First-principles data

At the r2SCAN+rVV10 level, the band of the skeletal bend at Hf bonded to six O (mixed with the skeletal bend at Mo bonded to five C and O; skeletal bend at Hf bonded to seven O; one mode per cell) at the reacting site after the step Mo(CO)6 → Mo(CO)5* + CO on hydroxyl-terminated monoclinic HfO₂(1̄11) with 2.3 terminal and 2.3 bridged OH per nm² (supercell cross-section 1.3 nm²) (remark: the product may have lower forms; less sure, as it couples to atoms that were held) shows a relative contribution of the named vibration to the band of 26 %.
At the r2SCAN+rVV10 level, the band of the bend of CH bonded to two C and Hf (mixed with the C-C stretch of CH bonded to two C and Hf; the highest in wavenumber of 5 such; 2 modes per cell) at the reacting site before the step O-H* + O-Hf(C5H5)(NMe2)2* → (O)2Hf(C5H5)(NMe2)* + HNMe2 (earlier: HfCp(NMe2)3 binds at O-H and loses NMe2 as HNMe2) on a-SiO₂ with 4.1 surface OH sites per nm² (supercell cross-section 1.5 nm²) (remark: one small patch, and a learned potential made the glass) shows a relative contribution of the named vibration to the band of 56 %.
At the r2SCAN+rVV10 level, the band of the torsion of CH3 bonded to Si (2 modes per cell) at the reacting site after the step SiMe3(NMe2) → SiMe3* + NMe2* on bare (0001) surface of α-Al₂O₃ (supercell cross-section 1.4 nm²) (remark: the product may have lower forms) shows a relative contribution of the named vibration to the band of 78 %.
At the r2SCAN+rVV10 level, the band of the umbrella of SiH3 bonded to Si (mixed with the umbrella of SiH3 bonded to Ge; one mode per cell) at the reacting site after the step Si2H6(g) → SiH3* + SiH3* (at neighbouring atoms of two dimers in one row (bare Si and bare Ge)) on Si(001)-2×1 with all other surface sites capped by H (supercell cross-section 2.4 nm²) (remark: the product may have lower forms) shows a relative contribution of the named vibration to the band of 71 %.
According to r2SCAN+rVV10, the band of the rock of CH3 bonded to C (mixed with the rock of CH3 bonded to N; C-C stretch of CH3 bonded to C; the highest in wavenumber of 3 such; 2 modes per cell) at the reacting site after the step N-H* + Hf(NEtMe)4 → N-Hf(NEtMe)3* + HNEtMe on β-Si₃N₄(0001) surface terminated with 6.0 NH₂ and 6.0 NH per nm² (supercell cross-section 1.5 nm²) (remark: the product may have lower forms) has a relative contribution of the named vibration to the band of 40 %.
At the r2SCAN+rVV10 level, the band of the torsion of CH3 bonded to N (mixed with the torsion of CH3 bonded to C; one mode per cell) at the reacting site after the step N-H* + Hf(NEtMe)4 → N-Hf(NEtMe)3* + HNEtMe on (NH₂ + H)/AlN(101̄0) at full coverage (one NH₂ atop each surface Al, one H atop each surface N) (supercell cross-section 0.9 nm²) (remark: noisy force constants; the product may have lower forms; less sure, as it couples to atoms that were held) shows a relative contribution of the named vibration to the band of 44 %.
At the r2SCAN+rVV10 level, the band of the rock of NH3 bonded to Ga (mixed with the rock of NH2 bonded to Ga; wag of NH2 bonded to Ga; the lower in wavenumber of 2 such; 5 modes per cell) on GaN(0001), with NH2 on three in four of the top Ga atoms and NH3 on the rest (1.0 nm² cell) (remark: the slab has an unscreened polarization field) shows a relative contribution of the named vibration to the band of 53 %.
According to r2SCAN+rVV10, the band of the up-and-down vibration of H bonded to three Ru (one mode per cell) at the reacting site before the step Et* + H* → C2H6 (earlier: C2H6 dissociates at a bond to H) on bare Ru(0001) (1.0 nm² cell) has a relative contribution of the named vibration to the band of 76 %.